| Crystal | Case | Theory | Remark | Shortest Al-C bond distance [Å] | Longest Al–C bond length [Å] | Al(adsorbate)-O(surface) bond distance [Å] | Height above the topmost non-hydrogen atom of the adsorbate-free surface [Å] |
|---|---|---|---|---|---|---|---|
| hydroxylated α-Al$_2$O$_3$(0001) surface with 15.3 bridging OH groups per nm² | Al atom (bonded to 3 C, and to O of the surface) of intact adsorbed Al2Me6, 0.73 nm⁻² coverage | r²SCAN+rVV10 | partly dissociated, with a bond stretched by over 18% | 1.98 | 2.03 | 1.90 | 2.1 |